Relaxed structures from a DFT study of Co(acac) adsorbed on Co/Si-terminated CoSi2(110)

They can include metastable forms and reference structures, such as a clean host or a free molecule. Learned potentials proposed many of the starting structures, and made any amorphous part.

A slab (C5Co31H7O2Si60), relaxed in rev-vdW-DF2 with the first 54 atoms held:
105
Lattice="11.3475 0 0 -3.7825 10.6985 0 0 0 25" pbc="T T F"
Co 0 0 6
Si 6.935 0.446 6
Si 9.456 1.337 6
Co 5.043 1.783 6
Si 0.63 2.229 6
Si 3.152 3.12 6
Co -1.261 3.566 6
Si 5.674 4.012 6
Si 8.195 4.904 6
Co 3.783 5.349 6
Si -0.63 5.795 6
Si 1.891 6.687 6
Co -2.522 7.132 6
Si 4.413 7.578 6
Si 6.935 8.47 6
Co 2.522 8.915 6
Si -1.891 9.361 6
Si 0.63 10.253 6
Si 1.261 0.446 7.891
Co 8.195 0.892 7.891
Si 3.783 1.337 7.891
Si 6.304 2.229 7.891
Co 1.891 2.675 7.891
Si 8.826 3.12 7.891
Si 0 4.012 7.891
Co 6.935 4.458 7.891
Si 2.522 4.904 7.891
Si 5.043 5.795 7.891
Co 0.63 6.241 7.891
Si 7.565 6.687 7.891
Si -1.261 7.578 7.891
Co 5.674 8.024 7.891
Si 1.261 8.47 7.891
Si 3.782 9.361 7.891
Co -0.63 9.807 7.891
Si 6.304 10.253 7.891
Co 0 0 9.783
Si 6.935 0.446 9.783
Si 9.456 1.337 9.783
Co 5.043 1.783 9.783
Si 0.63 2.229 9.783
Si 3.152 3.12 9.783
Co -1.261 3.566 9.783
Si 5.674 4.012 9.783
Si 8.195 4.904 9.783
Co 3.783 5.349 9.783
Si -0.63 5.795 9.783
Si 1.891 6.687 9.783
Co -2.522 7.132 9.783
Si 4.413 7.578 9.783
Si 6.935 8.47 9.783
Co 2.522 8.915 9.783
Si -1.891 9.361 9.783
Si 0.63 10.253 9.783
Si 6.271 2.216 11.632
Co 1.891 2.667 11.618
Si 2.48 4.894 11.631
Co 0.601 6.223 11.611
Co -0.612 9.827 11.616
Si 1.261 0.443 11.684
Co 8.193 0.927 11.663
Si 3.786 1.358 11.698
Si 8.912 3.171 11.708
Si -0.016 3.99 11.745
Si 5.032 5.777 11.713
Si 7.577 6.687 11.71
Si -1.25 7.603 11.656
Co 5.673 8.027 11.667
Si 1.26 8.456 11.684
Si 3.767 9.375 11.684
Si 6.316 10.252 11.674
Co 6.959 4.436 11.831
Si 9.535 1.239 13.486
Co 5.067 1.819 13.525
Co 3.585 5.381 13.475
Co -2.444 7.233 13.515
Si 4.327 7.566 13.456
Si 6.999 8.508 13.488
Si 0.595 10.284 13.545
Co 0.037 0.018 13.568
Si 6.871 0.366 13.568
Si 0.752 2.234 13.577
Co 7.636 2.522 13.614
Si 3.117 3.111 13.595
Si 5.537 4.082 13.639
Si -0.596 5.834 13.556
Si 1.736 6.72 13.606
Co 2.487 8.902 13.563
Si -1.815 9.437 13.562
Co -1.224 3.551 13.674
Si 8.276 5.026 13.661
O 5.974 4.841 15.089
C 7.373 4.681 15.386
C 7.612 3.198 15.598
O 9.992 3.4 15.657
C 8.926 2.762 15.98
H 6.795 2.7 16.139
H 7.495 6.625 16.311
H 9.988 0.993 16.598
C 7.74 5.579 16.551
H 8.815 5.509 16.767
H 8.207 0.921 16.877
C 9.094 1.568 16.879
H 7.171 5.282 17.449
H 9.251 1.943 17.905

A slab (C5Co31H7O2Si60), relaxed in rev-vdW-DF2 with the first 54 atoms held:
105
Lattice="11.3475 0 0 -3.7825 10.6985 0 0 0 25" pbc="T T F"
Co 0 0 6
Si 6.935 0.446 6
Si 9.456 1.337 6
Co 5.043 1.783 6
Si 0.63 2.229 6
Si 3.152 3.12 6
Co -1.261 3.566 6
Si 5.674 4.012 6
Si 8.195 4.904 6
Co 3.783 5.349 6
Si -0.63 5.795 6
Si 1.891 6.687 6
Co -2.522 7.132 6
Si 4.413 7.578 6
Si 6.935 8.47 6
Co 2.522 8.915 6
Si -1.891 9.361 6
Si 0.63 10.253 6
Si 1.261 0.446 7.891
Co 8.195 0.892 7.891
Si 3.783 1.337 7.891
Si 6.304 2.229 7.891
Co 1.891 2.675 7.891
Si 8.826 3.12 7.891
Si 0 4.012 7.891
Co 6.935 4.458 7.891
Si 2.522 4.904 7.891
Si 5.043 5.795 7.891
Co 0.63 6.241 7.891
Si 7.565 6.687 7.891
Si -1.261 7.578 7.891
Co 5.674 8.024 7.891
Si 1.261 8.47 7.891
Si 3.782 9.361 7.891
Co -0.63 9.807 7.891
Si 6.304 10.253 7.891
Co 0 0 9.783
Si 6.935 0.446 9.783
Si 9.456 1.337 9.783
Co 5.043 1.783 9.783
Si 0.63 2.229 9.783
Si 3.152 3.12 9.783
Co -1.261 3.566 9.783
Si 5.674 4.012 9.783
Si 8.195 4.904 9.783
Co 3.783 5.349 9.783
Si -0.63 5.795 9.783
Si 1.891 6.687 9.783
Co -2.522 7.132 9.783
Si 4.413 7.578 9.783
Si 6.935 8.47 9.783
Co 2.522 8.915 9.783
Si -1.891 9.361 9.783
Si 0.63 10.253 9.783
Co 8.175 0.831 11.622
Co 6.963 4.447 11.607
Si -1.312 7.537 11.632
Co 5.674 8.034 11.626
Si 1.249 0.439 11.701
Si 3.76 1.336 11.651
Si 6.312 2.213 11.666
Co 1.86 2.679 11.658
Si 8.829 3.074 11.688
Si -0.028 4.015 11.71
Si 2.543 4.882 11.681
Si 5.073 5.792 11.662
Co 0.632 6.255 11.736
Si 7.566 6.681 11.707
Si 1.333 8.486 11.684
Co -0.634 9.798 11.67
Si 6.318 10.253 11.708
Si 3.742 9.297 11.785
Si 6.948 0.38 13.534
Co 5.03 1.762 13.482
Si 0.575 2.217 13.515
Si 3.196 3.117 13.498
Si 5.773 3.964 13.55
Co 3.899 5.308 13.521
Si 2.005 6.517 13.539
Co -0.061 8.172 13.516
Co 11.322 -0.001 13.585
Si 9.358 1.284 13.586
Co 10.034 3.531 13.566
Si 8.134 4.859 13.57
Si -0.564 5.707 13.633
Co -2.474 7.077 13.552
Si 4.534 7.555 13.601
Si 6.918 8.402 13.583
Si -1.986 9.377 13.576
Co 2.487 8.761 13.744
Si 0.686 10.324 13.985
O 0.817 6.043 14.913
C 0.463 7.468 15.321
C 1.78 8.088 15.672
O 0.848 10.301 15.728
C 1.907 9.456 15.947
H -1.447 6.885 16.191
H 2.518 7.432 16.154
H 7.079 0.314 16.475
C -0.522 7.414 16.468
H -0.791 8.44 16.757
C 2.984 10.017 16.82
H 3.857 9.352 16.858
H -0.068 6.905 17.338
H 2.578 10.135 17.84
